SrCu4Sn (space group F-43m); DFT (r2SCAN); mean electron effective mass 0.16 m_e